First-principles data

| compound | symmetry | theory | average volume per atom [Å3/atom] |
|---|---|---|---|
| Ca2Pm3Tl4 | P-3m1 | r2SCAN | 29.7 |